Calculations on a surface O atom (bonded to 3 Al; 2.4 Å below the adsorbate-free surface's top heavy atom) beside reacted aniline (turned into C6H8N (with H from the slab, with no bond to the surface)) on hydroxylated α-Al2O3(0001), with 5.1 terminal OH and 5.1 bridging OH per nm² (coverage 0.73 per nm²) with r²SCAN+rVV10 (remark: other products may be lower) yield a shortest O-Al bond distance of 1.74 Å and a largest bond length d(O–Al) of 1.87 Å.